Calculated properties

Within HSE06+D3, B6C2F12 (R-3) is found to have an energy of formation of -2.31 eV/atom. F8HfSi (Cccm) was studied in r2SCAN+rVV10, where its energy of formation equals -3.70 eV/atom. Within r2SCAN, Ta3O4N (P-3c1) is found to have an energy of formation of -2.47 eV/atom. BaBiCuF7 (P-1) was studied in r2SCAN, where its energy of formation equals -2.84 eV/atom. BaCrHfO6 (P-1) was studied in r2SCAN, where its energy of formation equals -2.93 eV/atom. Sn (P4_2/ncm) (spin polarization neglected) was studied in r2SCAN+rVV10, where its energy of formation equals 0.04 eV/atom. As measured, Sn (gray, Fd-3m) has a formation enthalpy of -2.1 kJ/mol, or -0.0218 eV/atom (298 K, relative to white Sn). Within r2SCAN, Ge5Sn3 (P-3) is found to have an energy of formation of 0.06 eV/atom. Within r2SCAN, Ba2SnO3 (P21/c) is found to have an energy of formation of -2.40 eV/atom.